- L10 FeNi: r2SCAN (remark: doubtful: it includes the strain energy of another functional's geometry) ΔE_mix vs. Fm-3m Fe and Fm-3m Ni -471.6 meV/atom